Calculated properties

TiSi2 in Cmcm, no. 63, Li incorporated on the Ti sublattice (LiTi) by r2SCAN => Bader charge on Li 0.86 e, Li magnetic moment 0 μB, relaxation volume ΔV_rel 0.8 Å3, minimum Li-Si distance 2.54 angstrom, minimum Li-Ti distance 3.24 angstrom
excess Li atom in non-crystalline Ni55W45, starting positions at the largest voids, after relaxation, mean over sites by r2SCAN (remark: a learned potential made the glass) => electrons lost by Li at the lowest-barrier hop's transition state (Bader analysis) 0.80 e, V_Bader(Li) at the lowest-barrier saddle point 2.5 Å3, magnetic moment of Li at the saddle point of the jump with the lowest migration barrier 0 μB, NN distance of Li (saddle point, lowest-barrier hop) 2.11 angstrom
excess Li atom in non-crystalline Ti38B25N37, starting positions at the largest voids, after relaxation, mean over sites by r2SCAN (remark: a learned potential made the glass) => electrons lost by Li at the lowest-barrier hop's transition state (Bader analysis) 0.86 e, V_Bader(Li) at the lowest-barrier saddle point 3.0 Å3, magnetic moment of Li at the saddle point of the jump with the lowest migration barrier 0 μB, NN distance of Li (saddle point, lowest-barrier hop) 1.92 angstrom
β-Ga2O3 in C2/m, no. 12, Ca incorporated on the Ga sublattice paired with interstitial Li (Ca_Ga–Li_i), charge 0, on the Ga site with 6 O at 1.94 to 2.07 Å, atom: Li with 3 O at 1.74 to 1.80 Å and 3 Ga at 2.36 to 2.51 Å, part of the defect by r2SCAN => ground-state q_Bader(Li) 0.82 e